With DFT (r2SCAN), we obtain for orthorhombic Mg$_3$SeO$_2$ in Cmc2$_1$, orthorhombic (remark: doubtful: the cell and its end members may not have kept one structure) a mixing energy relative to MgSe and MgO in the P63mc structure of 44.88 meV/atom.